DFT results

Within a collision-limit estimate on PBE0-D3(BJ), the gas-phase reaction InMe2(SiCl3) → InMe2 + SiCl3 (remark: not checked against measurements) is found to have a common logarithm of an upper bound on the high-pressure-limit rate constant in s⁻¹ at 200 °C of -10.2, a common logarithm of an upper bound on the high-pressure-limit rate constant in s⁻¹ at 300 °C of -5.1 and a common logarithm of an upper bound on the high-pressure-limit rate constant in s⁻¹ at 400 °C of -1.5.

the gas-phase reaction AlMe2(GeH3) → AlMe2 + GeH3 was studied in a collision-limit estimate on ωB97M(2)//PBE0-D3(BJ) (remark: not checked against measurements), where its common logarithm of an upper bound on the high-pressure-limit rate constant in s⁻¹ at 200 °C equals -15.1, its common logarithm of an upper bound on the high-pressure-limit rate constant in s⁻¹ at 300 °C equals -9.4 and its common logarithm of an upper bound on the high-pressure-limit rate constant in s⁻¹ at 400 °C equals -5.5.